formula; space group; system; functional; remark; change in the relaxed work of separation per Cd atom (its segregation energy from the crystal to the new surface, negative if it embrittles) [eV]; relative change in the relaxed work of separation (from the pure crystal's) [%]
Ru; P63/mmc; cleavage through a sheet of Cd on Ru sites in the (0001) plane, 3.95 Cd per nm² or 1 per 4 primitive cells of the plane, neutral cell, cut between atomic planes 2.13 Å apart; r2SCAN+rVV10 on r2SCAN geometries; "the same calculation in r2SCAN missed its lab check; r2SCAN probably overstates the clean faces' magnetism"; -2.35; -22.8
Mo; Im-3m; cleavage through a sheet of Cd on Mo sites in the (100) plane, 2.52 Cd per nm² or 1 per 4 primitive cells of the plane, neutral cell, cut between atomic planes 1.58 Å apart; r2SCAN+rVV10 on r2SCAN geometries; "the same calculation in r2SCAN missed its lab check; r2SCAN probably overstates the clean faces' magnetism"; -3.07; -16.5